DFT results

B2 PtAl (No. 221) by LAK (remark: doubtful) -> DOS within ~0.4 eV of E_F 0.327 states/eV per atom